crystal  system  theory  remark  result
SiO₂(101) (α-cristobalite, 4.9 single silanols/nm²)  band of the Si-O stretch of OH bonded to Si (mixed with the motion of the slab's own bonds; the higher in wavenumber of 2 such; one mode per cell) at the reacting site before the step O-HfCl3* + H2O2 → O-HfCl2(OOH)* + HCl (earlier: HfCl4 binds at O-H and loses Cl as HCl), 1.6 nm² supercell  rev-vdW-DF2  not checked against measurements  infrared intensity (per cell, field normal to the surface) 1.5 km/mol
gaseous Co(acac)(CO)⁺  quartet, cation of: (acetylacetonato)(carbonyl)cobalt  r²SCAN-D4//ωB97X-D3(BJ)  -  electronic energy of the doublet relative to the quartet 0.11 eV
interstitial O near the interface of orthorhombic Hf0.5Zr0.5O2(100) on amorphous SiO2  4.4 Å into the amorphous SiO2 from interface 1, bonded to 2 Si at charge 0, bonded to 2 Si at charge -2  HISS  one site in one model; the defect moves or rebonds away from this site; not converged with the cell's size; its depth differs with its charge; the same calculation in HSE06 missed its lab check  transition level above valence band of orthorhombic Hf0.5Zr0.5O2 (-1/-2) 5.42 eV
gas-phase reaction Mo(cyclo[CH2CHCHCHCHCHCH])(CO)2 + Si(OH)(NH2)3 → MoH(cyclo[CH2CHCHCHCHCHCH])(OSi(NH2)3)(CO)2  second reactant: a molecular model of a silanol on nitride; surface modeled: silicon nitride  ωB97M-V//ωB97X-D3(BJ)  not checked against measurements  activation enthalpy at 298 K (from separated reactants, singlet path) 7.0 kJ/mol